Computed values

formula  space group  method  result
monoclinic CsCdMnCl5  C2/c, No. 15  r2SCAN+U+rVV10  cesium 5p occupation number per atom 6.0; occupied Cs 5p band center relative to the valence band maximum -6.05 eV; cadmium 4d occupation number per atom 10; occupied Cd 4d band center relative to the valence band maximum -6.86 eV; manganese 3d occupation number per atom 5.2; occupied Mn 3d band center relative to the valence band maximum -2.34 eV
monoclinic Sc3Bi2Se  C2/m, No. 12  r2SCAN+rVV10  scandium 3d occupation number per atom 1.8; band center ε_3d − E_F of occupied Sc states -2.69 eV; bismuth 6s occupation number per atom 1.7; band center ε_6s − E_F of occupied Bi states -11.49 eV; bismuth 6p occupation number per atom 4.0; band center ε_6p − E_F of occupied Bi states -2.92 eV
orthorhombic Sm6Co2In  Immm, No. 71  r²SCAN  samarium 5d occupation number per atom 2.2; band center ε_5d − E_F of occupied Sm states -1.41 eV; cobalt 3d occupation number per atom 7.9; band center ε_3d − E_F of occupied Co states -1.72 eV; indium 5s occupation number per atom 1.2; band center ε_5s − E_F of occupied In states -5.63 eV
RhZnGe  P4/nmm  r²SCAN  germanium 4p occupation number per atom 2.6; band center ε_4p − E_F of occupied Ge states -3.76 eV
triclinic C16H16O3  P-1, No. 2  r2SCAN+rVV10  carbon 2p occupation number per atom 2.7; occupied C 2p band center relative to the valence band maximum -5.09 eV; hydrogen 1s occupation number per atom 0.6; occupied H 1s band center relative to the valence band maximum -5.62 eV; oxygen 2p occupation number per atom 4.2; occupied O 2p band center relative to the valence band maximum -4.66 eV
rhombohedral Cu2NiCr3Se8  R-3m, No. 166  r²SCAN  selenium 4p occupation number per atom 4.6; band center ε_4p − E_F of occupied Se states -3.23 eV
V9GaGeSi  Pmm2  r²SCAN  vanadium 3d occupation number per atom 4.0; band center ε_3d − E_F of occupied V states -1.51 eV; gallium 4s occupation number per atom 1.2; band center ε_4s − E_F of occupied Ga states -7.35 eV; gallium 4p occupation number per atom 2.7; band center ε_4p − E_F of occupied Ga states -2.81 eV
cubic TiRhPdZn  F-43m, No. 216  r²SCAN  zinc 3d occupation number per atom 10; band center ε_3d − E_F of occupied Zn states -7.47 eV